Formula & Space group & Case & Functional & Remark & E$_{form}$ [eV] \\
\hline
tantalum nitride (Ta$_5$N$_6$) & P6$_3$/mcm & neutral nitrogen vacancy, μ_N taken from the elemental phase & PBEsol on rescaled r2SCAN geometries & not checked against measurements; the real crystal is probably full of vacancies, unlike this ideal one & 2.83 \\